{"formula": "AlMg6Zn", "sg": "Cmmm", "case": "Cmmm order", "xc": "vdW-DF2", "density of states N(E) averaged over approximately E_F ± 0.4 eV [states/eV per atom]": 0.400}